Calculated properties

single W atom adsorbed on Cu(100) at a biaxial strain of −3%; transition-state theory on PBEsol with r²SCAN+rVV10's prefactor (remark: not checked against measurements; the adatom is metastable, as it's lower once it enters or rearranges the surface; functionals disagree on its spin; the prefactor is assumed, and may be tenfold off); adatom-surface atom exchange rate per path at 25 °C 46 s⁻¹; adatom-surface atom exchange rate per path at 100 °C 6500 s⁻¹; adatom-surface atom exchange rate per path at 250 °C 1.9e+06 s⁻¹; adatom-surface atom exchange rate per path at 400 °C 4.2e+07 s⁻¹